anatase TiO₂ co-doped with 1 Mg and 2 Sb on Ti sites per 16 formula units, lowest arrangement found, stress-free, space group C2, the ideal anatase cell's axes a ≤ b by PBEsol on r2SCAN+rVV10 geometries (remark: not checked against measurements) → average magnesium Born charge along a 2.49 e, avg. Mg Born effective charge (BEC, bb component) 2.49 e, average Born effective charge of Mg along the c axis 2.33 e, average oxygen Born charge along a -2.92 e, avg. O Born effective charge (BEC, bb component) -2.92 e, average Born effective charge of O along the c axis -2.61 e